1. CoCp2 adsorbed on bare Ti(0001), coverage 0.84 per nm², intact: rev-vdW-DF2 (remark: the program warned about an electronic state; partly dissociated, with a bond stretched by over 18%) shortest bond from adsorbate Co to surface Ti 2.36 Å